Simulation summary

With ωB97M-V//ωB97X-D3(BJ), we obtain for the gas-phase ligand exchange Ta(N(CH3)2)5 + AlH(CH3)2 → TaH(N(CH3)2)4 + Al(N(CH3)2)(CH3)2 (remark: not checked against measurements) a H(products) − H(reactants) at 298 K of -30.6 kJ/mol, a free enthalpy of reaction Δ_rG at 100 °C and 1 bar of -37.6 kJ/mol, a free enthalpy of reaction Δ_rG at 200 °C and 1 bar of -39.0 kJ/mol, a free enthalpy of reaction Δ_rG at 300 °C and 1 bar of -40.3 kJ/mol and a free enthalpy of reaction Δ_rG at 400 °C and 1 bar of -41.4 kJ/mol. Calculations on the bimolecular gas-phase exchange ZnH(C2H5) + SiH4 → ZnH2 + SiH3CH2CH3 with ωB97M-V//ωB97X-D3(BJ) (remark: not checked against measurements) yield a H(products) − H(reactants) at 298 K of -23.2 kJ/mol, a free enthalpy of reaction Δ_rG at 100 °C and 1 bar of -21.7 kJ/mol, a free enthalpy of reaction Δ_rG at 200 °C and 1 bar of -21.3 kJ/mol, a free enthalpy of reaction Δ_rG at 300 °C and 1 bar of -21.0 kJ/mol and a free enthalpy of reaction Δ_rG at 400 °C and 1 bar of -20.8 kJ/mol. With ωB97M-V//ωB97X-D3(BJ), we obtain for the bimolecular gas-phase exchange IrCl(CO)3 + SiH(CH3)3 → IrH(CO)3 + SiCl(CH3)3 (remark: not checked against measurements) a H(products) − H(reactants) at 298 K of -47.4 kJ/mol, a free enthalpy of reaction Δ_rG at 100 °C and 1 bar of -49.8 kJ/mol, a free enthalpy of reaction Δ_rG at 200 °C and 1 bar of -50.8 kJ/mol, a free enthalpy of reaction Δ_rG at 300 °C and 1 bar of -51.9 kJ/mol and a free enthalpy of reaction Δ_rG at 400 °C and 1 bar of -53.1 kJ/mol. With CCSD(T)//ωB97X-D3(BJ), we obtain for the protolytic elimination of HF from Ru(NH2)F4 + NH3 to form Ru(NH2)2F3 in the gas phase (remark: the same calculation in ωB97M-V missed its lab check on transition metals' reaction enthalpies) a H(products) − H(reactants) at 298 K of -70.4 kJ/mol. Calculations on the gas-phase protolysis NiCp2 + CH3SH → Ni(CH3S)Cp + CpH with ωB97M-V//ωB97X-D3(BJ) (remark: this method missed its lab check on transition metals' reaction enthalpies) yield a H(products) − H(reactants) at 298 K of 68.9 kJ/mol, a free enthalpy of reaction Δ_rG at 100 °C and 1 bar of 56.1 kJ/mol, a free enthalpy of reaction Δ_rG at 200 °C and 1 bar of 53.3 kJ/mol, a free enthalpy of reaction Δ_rG at 300 °C and 1 bar of 50.6 kJ/mol and a free enthalpy of reaction Δ_rG at 400 °C and 1 bar of 48.0 kJ/mol. Calculations on the gas-phase silylation Hf(N(CH3)2)3Cp + SiH4 → Hf(N(CH3)2)2(SiH3)Cp + HN(CH3)2 with r²SCAN-D4//ωB97X-D3(BJ) (remark: not checked against measurements) yield a H(products) − H(reactants) at 298 K of 73.9 kJ/mol. Calculations on the gas-phase oxidative addition Rh(EtCp) + HF → RhH(EtCp)F with PBE0-D3(BJ)//ωB97X-D3(BJ) (remark: the same calculation in ωB97M-V missed its lab check on transition metals' reaction enthalpies) yield a H(products) − H(reactants) at 298 K of -117.4 kJ/mol.